First-principles data

r2SCAN+rVV10 predicts that Sb$_2$Te$_3$ [R-3m] (tetradymite structure, shear on the (0001) plane in the [1-100] direction, all other stress components relaxed) has a min. Sb-Te distance at max. stress (neighbors defined at zero strain) of 3 Å and a length of the longest original Sb–Te bond at the stress maximum of 3.17 Å.